DFT results

## clean (110) surface of RuAl, surface Al atom (bonded to 6 Ru and 4 Al, and to Cl and P of the adsorbate; level with the adsorbate-free surface's top heavy atom; one of 2 alike) beside reacted PCl3 (split into P (on Al and Ru) and 3 × Cl (on Al and Ru)), at a coverage of 1.00/nm²
r2SCAN+rVV10 results
remark: other products may be lower
distance from Al to its nearest bonded Ru neighbour: 2.50 Å
d_max(Al–Ru): 2.65 Å
d_min(Al–Al): 2.91 Å
longest Al–Al bond length: 2.99 Å
length of the Al-Cl bond to the adsorbed species: 2.36 Å
length of the Al-P bond to the adsorbed species: 2.66 Å